Simulation summary

one O2 molecule on free-standing graphene with a divacancy whose 4 rim atoms are replaced by O, chemisorbed by r²SCAN+rVV10 (remark: one such state, which may not be the lowest) → distance dCM along the surface normal from the sheet's mid-plane to the centre of mass 1.64 Å, lateral distance of the center of mass from the defect center 2.18 Å, tilt angle of the molecular axis from the sheet normal 90 degrees, net molecular charge (Bader) -1.03 e, closest O(molecule)···C(sheet) contact 1.46 Å, oxygen-oxygen bond length in the molecule 1.491 Å